Computed values

Formula	Space group	System	Theory	min. optical phonon freq. at Γ (imag. as negative) [cm-1]
In2SeS	R3m	-	PET-MAD-S 1.6+D3(BJ) (machine-learned potential)	39.99
TiOsSb	P31m	-	MACE-MPA-0 (machine-learned potential)	66.82
NbP	I41md	-3% biaxial strain in the (001) plane, other dimensions held	DFT-PBE	189.4
La2AgPbSi2	Imm2	-	MACE-MPA-0 (machine-learned potential)	-58.88